Calculated properties

In experiments on bulk As2S1.5Se1.5 (amorphous), the optical gap is 2.0 eV. PBE0@PBE predicts that a 2D sheet of ordered As2S1.5Se1.5 (Cm) (1 layer) has a calculated energy band gap of 2.37 eV.
SevenNet-0 (machine-learned potential) predicts that a 2D sheet of Ga4TeSeS2 (remark: doubtful: the cell and its end members may not have kept one structure) has an enthalpy of mixing from the two-dimensional end members Ga2SeS and Ga2TeS of the same structure type of -8.305 meV per atom.